Computed values

At the r2SCAN on r2SCAN+rVV10 geometries level, a surface Cu atom (bonded to 9 Cu, and to N of the adsorbate; 0.3 Å above the adsorbate-free surface's top heavy atom; one of 3 alike) beside intact adsorbed Mo(NtBu)2(NMe2)2 on adsorbate-free Cu (111) facet (coverage 0.67 × 10¹⁴ cm⁻²) shows a Cu Bader charge (ground state) of 0.09 e, a Bader charge on core-ionised Cu, counting the hole's positive charge of 0.58 e and a peak-to-peak variation of the initial-state copper 2p3/2 shift among like atoms of 0.31 eV.

At the r2SCAN level, vacancy-mediated Cu diffusion in orthorhombic TiSi (Pnma) (substituting for Ti, with an Ti vacancy partner, cell setting b < c < a) shows a Bader atomic charge of copper in the transition-state configuration of 0.05 e, a local magnetic moment on Cu in the transition state of 0 Bohr magnetons, a transition-state relaxation volume of 3.3 Å3, a minimum Cu-Si distance at the transition state of 2.45 Å and a minimum Cu-Ti distance at the transition state of 2.90 Å.

According to r2SCAN, the vacancy-Cu pair (Vac$_\text{As}$–Cu$_\text{Ga}$) in GaAs (charge -1, atom: Cu with 3 As at 2.30 to 2.31 Å, part of the defect) (remark: the vacancy's electrons may be shared out unevenly) has a net Bader charge on Cu in the ground state of 0.17 e.

According to r2SCAN, the H-vacancy pair (H$_\text{i}$–Vac$_\text{O}$) in cubic Cu$_{2}$O (Pn$\bar{3}$m) (charge +1, atom: Cu with 1 H at 1.62 Å and 1 O at 1.90 Å, 1.6 Å from the defect) (remark: the H fills the vacancy) has a net Bader charge on Cu in the ground state of 0.42 e and a change in Cu Bader charge relative to the perfect crystal of -0.13 e.